Computed values

| crystal | case | method | remark | soft-mode frequency along a [cm-1] | soft-mode frequency along b [cm-1] | soft-mode frequency along c [cm-1] | soft-mode share of the ionic permittivity along a | soft-mode share of the ionic permittivity along b | soft-mode share of the ionic permittivity along c |
|---|---|---|---|---|---|---|---|---|---|
| rutile TiO2 supercell (12 formula units) containing 2 oxygen vacancies and 4 Al substituting for Ti | lowest arrangement found, stress-free, space group Pmma, the ideal rutile cell's axes a ≤ b | DFT-LDA | the same calculation in r2SCAN+rVV10 missed its lab check; undoped rutile TiO2 comes out much too soft | 132 | 132 | 174 | 0.10 | 0.10 | 0.33 |